Computed values

1. Al2Fe3Nb3 in C2/c: r²SCAN mass per unit volume 7.10 g/cc, energy above the convex hull of competing phases 35 meV/atom, crystal binding energy relative to isolated atoms 5.28 eV atom⁻¹, electronic density of states at the Fermi level N(E_F) 0.80 per eV per atom
2. Nb7Sb in I4/mmm: r²SCAN mass per unit volume 8.69 g/cc, energy above the convex hull of competing phases 95 meV/atom, crystal binding energy relative to isolated atoms 6.03 eV atom⁻¹, electronic density of states at the Fermi level N(E_F) 0.91 per eV per atom
3. AgInO3Zn in R3m: r²SCAN mass per unit volume 6.76 g/cc, energy above the convex hull of competing phases -3 meV/atom, crystal binding energy relative to isolated atoms 3.90 eV atom⁻¹
4. Hg3Pd2Ir3Te6 in Cmcm: GGA-PBEsol mass per unit volume 10.90 g/cc, energy above the convex hull of competing phases 83 meV/atom, electronic density of states at the Fermi level N(E_F) 0.37 per eV per atom